HSE06 on r²SCAN+rVV10 geometries run on O-deficient, Lu-doped monoclinic Hf0.5Zr0.5O2 (P21/c), 6.25% of cation sites holding Lu and 1.56% of O sites empty for charge neutrality, Hf15Zr15Lu2O63 SQS supercell, one configuration, matched to the polar phase's (001) plane at -2% biaxial strain, own lowest-energy orientation (remark: not checked against measurements) finished: relative energy (polar Pca2_1 film = 0) = -43.0 meV per formula unit
DFT-r2SCAN run on Lu-doped antipolar orthorhombic Pbca HfO2 with 6.25% Lu on the cation sites and 1.56% charge-compensating O vacancies on the O sites, Hf30Lu2O63 SQS supercell, one configuration, matched to the polar phase's (111) plane at +2% biaxial strain, own lowest-energy orientation (remark: not checked against measurements) finished: relative energy (polar Pca2_1 film = 0) = -6.6 meV per formula unit
HSE06 on r²SCAN+rVV10 geometries run on tetragonal (P42/nmc) HfO2 with Sn on 6.25% of the cation sites, clamped to the polar phase's (111) plane at +2% biaxial strain, in its own lowest orientation, one quasi-random Hf30Sn2O64 cell (remark: the same calculation in r2SCAN+rVV10 missed its lab check; the tetragonal cell is distorted, and is tetragonal only on average) finished: relative energy (polar Pca2_1 film = 0) = 43.6 meV per formula unit
DFT (LDA) run on Sn-doped antipolar orthorhombic Pbca Hf0.5Zr0.5O2 with 6.25% of the cation sites occupied by Sn, Hf15Zr15Sn2O64 SQS supercell, one configuration, matched to the polar phase's (001) plane at +2% biaxial strain, own lowest-energy orientation (remark: not checked against measurements) finished: relative energy (polar Pca2_1 film = 0) = -20.6 meV per formula unit
DFT (LDA) run on monoclinic HfO2, space group P21/c, with La on 6.25% and Ta on 6.25% of cation sites, Hf28La2Ta2O64 SQS supercell, one configuration, matched to the polar phase's (001) plane at -2% biaxial strain, own lowest-energy orientation (remark: not checked against measurements) finished: relative energy (polar Pca2_1 film = 0) = -15.0 meV per formula unit
r²SCAN+rVV10 run on t-phase ZrO2 (space group P42/nmc) with 6.25 cation% Al and 6.25 cation% Ta, Zr28Al2Ta2O64 SQS supercell, one configuration, matched to the polar phase's (001) plane at 0% biaxial strain, own lowest-energy orientation (remark: this method missed its lab check) finished: relative energy (polar Pca2_1 film = 0) = 3.7 meV per formula unit
r²SCAN+rVV10 run on tetragonal (P42/nmc) HfO2 with Y on 6.25% of the cation sites and compensating vacancies on 1.56% of the O sites, clamped to the polar phase's (111) plane at 0% biaxial strain, in its own lowest orientation, one quasi-random Hf30Y2O63 cell (remark: this method missed its lab check) finished: relative energy (polar Pca2_1 film = 0) = 40.3 meV per formula unit
r²SCAN+rVV10 run on ZrO2 in the polar orthorhombic phase (space group Pca2_1, No. 29) with uncompensated V_O on 1.56% of O sites, constrained to polar-phase (111) (ε_biaxial = 0%), own most stable orientation, Zr32O63 per cell (remark: not checked against measurements) finished: relative energy (polar Pca2_1 film = 0) = 0.0 meV per formula unit
HSE06 on r²SCAN+rVV10 geometries run on Ga-substituted polar orthorhombic Hf0.5Zr0.5O2 with Ga on 12.5% of cation sites and 3.12% of the O sites vacant to compensate it, Hf14Zr14Ga4O62 SQS supercell, one configuration, matched to the polar phase's (111) plane at +2% biaxial strain, own lowest-energy orientation (remark: not checked against measurements; the polar phase is strongly distorted; the best-oriented polar phase is strongly distorted) finished: relative energy (polar Pca2_1 film = 0) = -1.6 meV per formula unit
DFT-r2SCAN run on Ce-doped tetragonal HfO2 (P42/nmc) with 12.5% of the cation sites substituted, Hf28Ce4O64 SQS supercell, one configuration, matched to the polar phase's (001) plane at 0% biaxial strain, own lowest-energy orientation (remark: the same calculation in r2SCAN+rVV10 missed its lab check; the tetragonal cell is distorted, and is tetragonal only on average) finished: relative energy (polar Pca2_1 film = 0) = 52.9 meV per formula unit
DFT-PBEsol run on Al-doped antipolar orthorhombic Pbca Hf0.5Zr0.5O2 with 12.5% Al on the cation sites and 3.12% charge-compensating O vacancies on the O sites, Hf14Zr14Al4O62 SQS supercell, one configuration, matched to the polar phase's (001) plane at 0% biaxial strain, own lowest-energy orientation (remark: not checked against measurements; a more distorted form of the stress-free polar phase is lower) finished: relative energy (polar Pca2_1 film = 0) = -1.5 meV per formula unit
HSE06 on r²SCAN+rVV10 geometries run on polar orthorhombic ZrO2 (Pca2₁) with N on 3.12% of anion sites, charge-compensated by vacancies on 1.56% of O sites, constrained to polar-phase (111) (ε_biaxial = -2%), own most stable orientation, Zr32O61N2 per cell (remark: not checked against measurements) finished: relative energy (polar Pca2_1 film = 0) = 0.0 meV per formula unit
HSE06 on r²SCAN+rVV10 geometries run on centrosymmetric orthorhombic (Pbcn) HfO2 with Ce dopants on 6.25% of the metal sites, Hf30Ce2O64 SQS supercell, one configuration, matched to the polar phase's (001) plane at +1% biaxial strain, own lowest-energy orientation (remark: not checked against measurements) finished: relative energy (polar Pca2_1 film = 0) = 30.4 meV per formula unit
DFT-r2SCAN run on tetragonal (P42/nmc) Hf0.5Zr0.5O2 with Ti on 12.5% of the cation sites, clamped to the polar phase's (001) plane at 0% biaxial strain, in its own lowest orientation, one quasi-random Hf14Zr14Ti4O64 cell (remark: the same calculation in r2SCAN+rVV10 missed its lab check; the tetragonal cell is distorted, and is tetragonal only on average) finished: relative energy (polar Pca2_1 film = 0) = 20.4 meV per formula unit
r²SCAN+rVV10 run on monoclinic (P21/c) ZrO2 with Lu on 6.25% of the cation sites and compensating vacancies on 1.56% of the O sites, clamped to the polar phase's (001) plane at +2% biaxial strain, in its own lowest orientation, one quasi-random Zr30Lu2O63 cell (remark: not checked against measurements) finished: relative energy (polar Pca2_1 film = 0) = -59.9 meV per formula unit
HSE06 on r²SCAN+rVV10 geometries run on Ba-substituted polar orthorhombic HfO2 with Ba on 6.25% of cation sites and 3.12% of the O sites vacant to compensate it, Hf30Ba2O62 SQS supercell, one configuration, matched to the polar phase's (001) plane at 0% biaxial strain, own lowest-energy orientation (remark: not checked against measurements) finished: relative energy (polar Pca2_1 film = 0) = 0.0 meV per formula unit